{"formula": "wurtzite AlN", "sg": "P63mc", "case": "silicon on the nitrogen site, charge +1, 2 unpaired electrons", "xc": "DFT (r2SCAN)", "minimum silicon–aluminum separation r_min [Å]": 2.26, "radial force constant of the shortest Si–Al pair [eV/Å²]": 10.6, "Si–Al distance to the 2nd nearest Al atom [Å]": 2.28, "radial Si–Al force constant k_r (2nd closest neighbouring Al atom) [eV/Å²]": 9.7, "Si–Al distance (3rd nearest Al atom) [Å]": 2.31, "k_stretch(Si–Al) for the 3rd nearest Al [eV/Å²]": 8.9}